DFT results

## Sc3In3Ga2N8 (space group C2/m), neutral N vacancy (site 1 of 5), 48-atom cell, from the pure elements
N12 results
remark: doubtful: it includes the strain energy of another functional's geometry
ΔE<sub>f</sub>: 1.68 eV

## Sc<sub>2</sub>Mg<sub>3</sub>SiO<sub>8</sub> (space group Cm, No. 8), neutral magnesium-on-scandium antisite defect (MgSc) (site 1 of 2), 28-atom supercell, referenced to the pure elements
N12 results
remark: doubtful: it includes the strain energy of another functional's geometry
ΔE<sub>f</sub>: 4.82 eV

## ordered Ga<sub>0.75</sub>Al<sub>0.25</sub>P<sub>0.75</sub>As<sub>0.25</sub> (space group Pmm2, No. 25), neutral arsenic vacancy (VAs), 32-atom supercell, referenced to the pure elements
SevenNet-0+D3(BJ) (machine-learned potential) results
ΔE<sub>f</sub>: 2.91 eV

## Mg2Cd3Zn3O8 (space group Pm), neutral O vacancy (site 2 of 8), 32-atom cell, from the pure elements
SevenNet-l3i5 (machine-learned potential) results
ΔE<sub>f</sub>: 3.35 eV

## Sn<sub>3</sub>ZrS<sub>5</sub>Se<sub>3</sub> (space group P3m1, No. 156), neutral selenium-on-tin antisite defect (SeSn) (site 3 of 3), 36-atom supercell, referenced to the pure elements
rVV10 results
ΔE<sub>f</sub>: 1.59 eV

## Ti4WC4N (space group R-3m), neutral C vacancy (next to 3 Ti and 3 W), 40-atom cell, from the pure elements
SG4 results
remark: doubtful: it includes the strain energy of another functional's geometry
ΔE<sub>f</sub>: -0.02 eV

## tantalum gallium boride Ta<sub>5</sub>GaB<sub>2</sub> (space group Fmmm, No. 69), neutral gallium vacancy (VGa), 32-atom supercell, referenced to the pure elements
vdW-DF-cx results
remark: doubtful: it includes the strain energy of another functional's geometry
ΔE<sub>f</sub>: 4.17 eV

## Mg-Cu-Ga compound MgCu<sub>5</sub>Ga<sub>2</sub> (space group P4/mmm, No. 123), neutral copper vacancy (VCu) (14-fold site), 32-atom supercell, referenced to the pure elements
r2SCAN results
ΔE<sub>f</sub>: 0.35 eV

## Ti5Pt3Ni2Ge5 (space group C2), neutral Ti vacancy (site 3 of 3), 30-atom cell, from the pure elements
PBEsol results
ΔE<sub>f</sub>: 4.21 eV

## AlBa<sub>2</sub>SiP (space group P-1, No. 2), neutral phosphorus-on-aluminum antisite defect (PAl), 30-atom supercell, referenced to the pure elements
PET-MAD-S 1.6 (machine-learned potential) results
ΔE<sub>f</sub>: 0.05 eV

## ordered Hf<sub>0.75</sub>Zr<sub>0.25</sub>N (space group P-6m2, No. 187), neutral hafnium vacancy (VHf) (site 2 of 2), 32-atom supercell, referenced to the pure elements
BEEF-vdW results
remark: doubtful: it includes the strain energy of another functional's geometry
ΔE<sub>f</sub>: 3.52 eV

## magnesium platinum palladium antimonide MgPt<sub>4</sub>PdSb (space group P4/mmm, No. 123), neutral palladium-on-antimony antisite defect (PdSb), 28-atom supercell, referenced to the pure elements
r2SCAN results
remark: doubtful
ΔE<sub>f</sub>: 2.53 eV